DFT results

- NaAgCl2 (space group Pmmn, #59): WC (remark: doubtful: it includes the strain energy of another functional's geometry) heat of formation -1.12 eV/atom